Compound & Space group & Case & observed & Functional & Remark & Result \\
\hline
GaAl3N3P & P3m1 & (11-20) surface, 4.9 Å film & - & DFT-PBE & - & surface energy 1.12 J/m2 \\
Y2AlN3 & R3 & neutral V_Al center (site 2 of 2), 24-atom supercell & - & WC & - & calculated widest gap near the Fermi level 2.676 eV; calculated gap between filled and empty levels 0.000 eV \\
Mg3SSe2 & I-4m2 & Sb_Se center, 25% Sb substitution & - & DFT-r2SCAN & - & lattice constant a 4.090 Å; lattice constant c 18.71 Å; mean distance from the doped site to its 4 nearest neighbours 2.759 Å; change in volume per atom 4.705 % \\
Sn4S7O & P1 & - & - & MACE-MPA-0+D3(BJ) (machine-learned potential) & - & volume 20.6 Å³/atom \\
A15 Nb3Pt & - & Fe_Pt center, 12.5% Fe substitution & - & DFT-PBEsol & - & density of states within about 0.4 eV of the Fermi level 1.000 states/eV per atom; spin polarisation near the Fermi level 2.16 %; net spin moment of the cell 0.349 μB; largest spin moment on one atom 0.885 μB \\
Mo3InSe3 & P63/m & - & - & CHGNet 0.3.0 (machine-learned potential) & - & volume 23.2 Å³/atom \\
YNbO4(100) & P21 & 10.4 Å slab & - & DFT-PBE & - & mean distance to the nearest neighbour 1.996 Å; distance between the film's outermost nuclei 9.697 Å; shortest distance between two atoms 1.825 Å \\
Fe2Co3 & I4/mmm & (001) surface, 21.2 Å film & - & DFT-PBE & - & work function 4.10 eV \\
tetragonal rutile SnO2(100) & - & 4.8 Å slab & SnO2 (P42/mnm): band gap = 3.5 eV (n-type electrode) & HSE06@PBE & - & calculated smallest direct gap 3.353 eV \\
LiAlS2 & C2 & - & - & PBEsol+D3 & - & calculated band gap 1.99 eV \\
monoclinic ZrO2(010) & - & 10.5 Å slab & - & DFT (LDA) & - & ionization energy 4.00 eV \\
FeOCl & Pmmn & ultrathin sheet, 1L nanosheet & - & optB88-vdW & not the ground state & formation energy -1.17 eV/atom \\
ordered CoGe0.25Si0.75 & Pm & - & - & PET-OMat-S (machine-learned potential) & - & shear modulus (Hill average) 84.72 GPa; Young's modulus (Hill average) 218.9 GPa; highest zone-centre vibration of the computed cell 402.4 cm⁻¹; Poisson's ratio (Hill average) 0.292; longitudinal speed of sound in a polycrystal 6.545 km/s; transverse speed of sound in a polycrystal 3.549 km/s \\
SnGe2S3 & P3m1 & neutral V_Ge center (site 2 of 2), vs. pure elements, 24 atoms/cell & - & DFT-PBEsol & - & formation energy 0.41 eV \\
ordered Sn0.5Ge0.5Te(110) & P4/mmm & 6.1 Å slab & - & DFT-PBEsol & - & ionization energy 3.96 eV \\
GaAlN2 & P3m1 & neutral Al vacancy, 36-atom cell & - & DFT-PBE & doubtful & net spin moment of the cell 3 μB \\